Computed values

## a 6-atom Mg cluster on bare CoSi2(111), ending in a Si-Co-Si trilayer, unreacted with the surface
RPBE results
remark: the same calculation in r2SCAN+rVV10 missed its lab check; a larger cell may hold a lower, longer shape
energy of the heaped or upright form less the flat-lying form: 0.11 eV

## 2-atom magnesium cluster supported on hydroxylated α-Al2O3(0001) bearing 15.3 bridging OH per square nanometre, without surface reaction
HSE06+D3(BJ)//r2SCAN+rVV10 results
remark: the same calculation in r2SCAN+rVV10 missed its lab check; the flat form isn't level
energy of the heaped or upright form less the flat-lying form: 0.02 eV